First-principles data

| formula | system | method | remark | result |
|---|---|---|---|---|
| PCl3/CoSi2(111), clean surface, Si-Co-Si trilayer termination | coverage 0.91 per nm², intact | rev-vdW-DF2 | at best metastable, as a reacted form is lower in r2SCAN+rVV10 | shortest P(adsorbate)-Co(surface) bond length 2.10 Å |
| PF3(ads) on CoAl(110) with Al/Co termination | - | rev-vdW-DF2 | - | shortest adsorbate-to-substrate P–Co bond distance 2.04 Å; F-P bond length of the adsorbed species 1.59 Å |